r²SCAN predicts that Pt3NiY4 (space group Pmm2) has a Fermi-level DOS projected onto Y 4d orbitals (per eV per Y atom) of 0.84, a Fermi-level DOS projected onto Ni 3d orbitals (per eV per Ni atom) of 0.38 and a Fermi-level DOS projected onto Pt 5d orbitals (per eV per Pt atom) of 0.13.
r²SCAN gives LiNdGe2 (space group Pnma) a colour parameter L* of 73, a CIELAB a* of 1, a CIELAB yellow-blue coordinate b* of -1 and a C*_ab of 1.